Calculated properties

HSE06 on r²SCAN geometries gives an In atom (bonded to 5 O; 3.71 Å from the defect) at an O vacancy holding one H (charge +1; as H on metal; the missing O was bonded to 3 In; nearest metals In at 2.0 Å, In at 2.1 Å, In at 2.3 Å, Zn at 2.8 Å and Ga at 3.3 Å) in amorphous In-Ga-Zn oxide (In:Ga:Zn = 3:1:1) (remark: such values missed their lab check, which had only other elements; a learned potential made the glass; includes a lasting rearrangement of the glass) a ¹¹⁵In nuclear quadrupole coupling constant (C_Q) of 253 MHz. r²SCAN+rVV10 gives Sn-substituted 2H-WSe₂ (P63/mmc, 4.17% of W replaced, N_Sn = 6.7×10²⁰ cm⁻³) (bulk layered host, neutral dopant superlattice, pristine r2SCAN+rVV10 lattice constants, dopant site symmetry -6m2) (remark: not checked against measurements; another form is close in energy, and other methods may prefer it) a stress-free strain perpendicular to c of 0.747 %, a dopant lattice expansion coefficient β = (Δa/a)/N of 6.02 Å^3 and a calculated Eg(strained) − Eg(unstrained) for the dopant-induced lattice strain alone of -0.020 eV.